Substitutional S on the O site neighboring a F interstitial (S(O)–F(i)) in α-quartz SiO2 [P3221, no. 154] (charge 0, C1 symmetry, atom: the defect's F, with 1 Si as neighbours) was studied in HSE06 at r2SCAN's lattice, where its highest single-atom vibrational wavenumber with all other atoms frozen equals 725 cm-1.
Within r2SCAN, an O atom (neighbours Zn at 2.05 Å (which has 4 O), In at 2.13 Å (5 O), In at 2.14 Å (5 O), In at 2.24 Å (5 O)) in InGaZnO4 quenched into the amorphous state at 270 K ps⁻¹ (no defects, quench #8) (remark: not checked against measurements; a learned potential made the glass) is found to have an initial-state O 1s core-level binding energy shift relative to the O average in the defect-free film of 0.86 eV.